r2SCAN gives the (001) surface of tetragonal Cu1 Ni1 Te1 (P4/nmm) (d_slab = 17.3 Å) a mean distance to the nearest neighbour of 2.538 Å, a distance between the film's outermost nuclei of 14.96 Å and a shortest distance between two atoms of 2.468 Å.
MVS predicts that PdAu2Sn2Sb2 (C2/m) has a density of states within about 0.2 eV of the Fermi level of 0.393 states/eV per atom.
r2SCAN gives hexagonal Cs3 Po1 Se1 (P6̄) a lattice constant a of 9.813 Å and a lattice constant c of 6.093 Å.
rSCAN gives the (311) surface of Mg2Si (Fm-3m) (5.7 Å film) (remark: doubtful: it includes the strain energy of another functional's geometry) a surface energy of 1.29 J/m2.